{"compound": "Mg2Pt3O8", "space_group": "#166", "method": "r²SCAN", "shear modulus [GPa]": 43, "Young's modulus [GPa]": 116}
{"compound": "TlCuO2", "space_group": "#63", "method": "r2SCAN+U", "calculated band gap [eV]": 0.53}
{"compound": "VNiPt2(0 1 0) surface", "space_group": "#59", "system": "spin-paired calculation", "method": "r²SCAN", "surface energy [J/m2]": 2.11}
{"compound": "Ti3MoC3", "space_group": "#63", "method": "r²SCAN", "resistivity at 300 K [μΩ cm]": 39.8}
{"compound": "LiNi3", "space_group": "Imm2", "method": "r²SCAN", "calculated band gap [eV]": 0.00}
{"compound": "Y2PaFe2", "space_group": "#15", "method": "r²SCAN", "largest atomic moment [μB]": 1.38, "magnetisation [T]": 0.00, "size of the spin polarisation at Fermi level [%]": 0.00, "lead of parallel spins over the best other order [meV per magnetic atom]": -14.4}
{"compound": "Cu12Ti5O16", "space_group": "#197", "method": "HSE", "formation energy [eV/atom]": -1.64}
{"compound": "In4O5(NO3)2", "space_group": "#15", "method": "r2SCAN+rVV10", "density [g/cm³]": 4.75, "energy above competing phases [meV/atom]": 82, "cohesive energy [eV/atom]": 4.18}